DFT results

* 4H-SiC (P63mc), Ti on Si's site next to a vacancy of Si, 4H polytype, charge -2, spin 1, on the hexagonal site of Si and the quasi-cubic site of Si, about Cs symmetry, nucleus: Si with 4 C at 1.84 to 1.91 Å, 3.65 Å from the atom with the most spin: DD-PBE0 on HSE06 geometries (remark: the isotropic part lacks core polarization) ²⁹Si isotropic hyperfine coupling constant 11.1 MHz, ²⁹Si anisotropic hyperfine parameter b (with A∥ = a + 2b) 0.08 MHz
* monoclinic gallium sesquioxide, (V_Ga + Ti_Ga) complex, charge 0, spin 1, on the Ga site with 4 O at a mean 1.84 Å and the Ga site with 4 O at a mean 1.84 Å, about C2h symmetry, nucleus: Ga with 4 O at 1.83 to 1.88 Å, 3.25 Å from the atom with the most spin, mean of 4 alike: PBEsol on HSE06 geometries ⁶⁹Ga quadrupole coupling constant 14.7 MHz, atomic spin population (Voronoi partitioning) -0.001 electrons
* amorphous TiO2 with 4.1 OH per nm², MoO2Cl2 adsorbed on a full inhibitor layer of butylphosphonic acid (bound by BuPO3H2 + OH* → PC4H10O3* + H2O; 3.4 per nm²), less one molecule per cell,, 1.46 nm² cell: transition-state theory on rev-vdW-DF2//r2SCAN+rVV10 (remark: not checked against measurements; one patch of a glass that a learned potential made; the reference layer relaxed to a lower form; with estimated vibrations) Arrhenius Ea for molecular desorption at 400 °C 0.75 eV, log10[k_des,mol (s⁻¹)] at 250 °C 10.6, log10[k_des,mol (s⁻¹)] at 400 °C 12.3
* the aqueous reaction Si(NH2)2(NHSiH3)2 + H2O → NH3 + Si(OH)(NH2)(NHSiH3)2, undissociated molecules at 1 mol/L in pure water, no explicit solvent: ωB97M-V/SMD//B3LYP-D4 (remark: checked against only a few measurements) Gibbs free energy of reaction at 25 °C -49.8 kJ/mol, reaction energy (electronic, no ZPE or thermal corrections) -38.3 kJ/mol
* a single Ag adatom on Ag(111) under 3% of biaxial tension: r2SCAN+rVV10 nearest-neighbor Ag distance at the lowest-energy site 2.71 Å, adatom height at the lowest-energy site, relative to the outermost atom of the clean surface 2.05 Å, Bader charge in the most favourable adsorption site -0.01 e, adatom local spin magnetic moment, magnitude, by Hirshfeld analysis at the energetically most favourable site 0.00 μ_B, energy cost of moving from the fcc to the hcp hollow 0.008 eV
* Al on Ta's site in a stack of monoclinic HfO2(001) between TaN(001) electrodes, in the electrode's outer plane at interface 1, at a site bonded to 4 N + 1 O, 7.5×10¹³ per cm²: r2SCAN meta-GGA (remark: one site in one model; includes a wider rearrangement of the stack; another form of the defect shifts it differently; only its sign was checked against measurements) ΔSBH for electrons (positive = increase in effective work function) -0.14 eV
* amorphous SiO2 surface with an OH density of 4.1 nm⁻², reaction O-H* + HfCp(OMe)3 → O-Hf(OMe)3* + CpH (HfCp(OMe)3 = (cyclopentadienyl)trimethoxohafnium), 1.45 nm² cell: ωB97M-V//r2SCAN+rVV10 (remark: r2SCAN+rVV10 missed its lab check on barriers; one patch of a glass that a learned potential made; the reference surface relaxed to a lower form; the slab has a lower form) ETS relative to the separated reactants -0.29 eV
* the reaction MoCl5* + AlH2* → MoCl4* + AlH2Cl* on Mo(110): harmonic transition-state theory on RPBE//rev-vdW-DF2 (remark: only an estimate, as no saddle converged) log10(kf/s⁻¹) at 200 °C, per site at unit coverages 8.3, log10(kf/s⁻¹) at 300 °C, per site at unit coverages 9.0, log10(kf/s⁻¹) at 400 °C, per site at unit coverages 9.6, log10 of the reverse reaction rate per site in s⁻¹ at unit coverages and 300 °C -3.2
* Ni(tmeda)(C2H5)Cl adsorbed on Al/Ni-terminated NiAl(110), tmeda: tetramethylethylenediamine: rev-vdW-DF2 (remark: this method missed its lab check) formation energy relative to Ni(s), CH4(g), NH3(g), HCl(g) and H2(g) 5.86 eV
* SiO2 over Si3N4 (model #2), model's 8 Si atoms bonded to two N and two O in the amorphous Si3N4 in a stack: PBEsol on HSE06 geometries (remark: atoms' shifts narrowly missed their lab check; one small model of the interface; the frozen core made Si's shifts 12% too large in test molecules) mean initial-state Si 2p BE shift vs. the mean line inside the a-Si3N4 0.34 eV, min ΔEB(Si 2p, initial state) relative to the amorphous Si3N4 interior mean 0.06 eV, Si 2p ΔBE_max (initial state, vs. a-Si3N4 interior mean) 0.58 eV
* gas-phase dissociative ionization e⁻ + TiCp(NMe2)3 → Ti(NMe2)3 + Cp⁺ + 2 e⁻: B2GP-PLYP-D3(BJ)//ωB97X-D3(BJ) (remark: not checked against measurements) 0 K thermochemical threshold energy 11.94 eV
* rhombohedral aluminum(III) oxide (Al2O3) (#167), corundum-type structure, in shear on (0001) along [1-100], other stresses relaxed: RPBE (remark: the same calculation in r2SCAN missed its lab check) theoretical shear strength at the first true-stress peak 12.9 GPa